Computed values

Formula; Space group; System; Theory; Result
RuCaC; P4/nmm; at 3 GPa; PBEsol; density of states within about 0.2 eV of the Fermi level 0.489 states/eV per atom
ordered Hf0.5Ti0.5Se1.5Te0.5; Cm; -; r²SCAN+rVV10; density of states within about 0.2 eV of the Fermi level 0.196 states/eV per atom
ZnRu; P4/mmm; on the lattice of FeZn; r²SCAN; "density of states within about 0.2 eV of the Fermi level 1.152 states/eV per atom; mean Fermi velocity 4.442 10⁵ m/s"
Mn3MoHf2; R-3m; -; LDA; "density of states within about 0.2 eV of the Fermi level 1.011 states/eV per atom; spin polarisation near the Fermi level 29.03 %; largest spin moment on one atom 0.924 μB"
Y2Cd3Si2; C2/m; -; LDA; density of states within about 0.2 eV of the Fermi level 0.472 states/eV per atom
ZnSc3C; Cmcm; -; vdW-DF2; density of states within about 0.2 eV of the Fermi level 1.189 states/eV per atom
PdNiSrSi; P-6m2; -; r²SCAN; density of states within about 0.2 eV of the Fermi level 0.521 states/eV per atom
AuIrLaCa; Amm2; -; HLE17; "density of states within about 0.2 eV of the Fermi level 0.574 states/eV per atom; mean Fermi velocity 3.801 10⁵ m/s"
Sn2Ti3Zr3Si; P-62m; -; HSE06; density of states within about 0.2 eV of the Fermi level 0.319 states/eV per atom
CuCo2Ti3; P-3m1; -; PBEsol; "density of states within about 0.2 eV of the Fermi level 1.086 states/eV per atom; spin polarisation near the Fermi level 16.45 %; largest spin moment on one atom 0.476 μB"
La6Al2O; Fm-3m; -; LDA; density of states within about 0.2 eV of the Fermi level 0.944 states/eV per atom
Al5Sc4Mg; P4/mmm; +3% biaxial strain in the (001) plane; r²SCAN+D3(BJ); "density of states within about 0.2 eV of the Fermi level 0.564 states/eV per atom; energy relative to the unstrained cell 5.925 meV/atom; mean in-plane stress, positive in tension 0.700 GPa"